Calculations on anti-CdCl2-type cesium oxide (at 3 GPa) with PBEsol yield an elastic-constant Debye temperature T<sub>D</sub> of 148.3 K.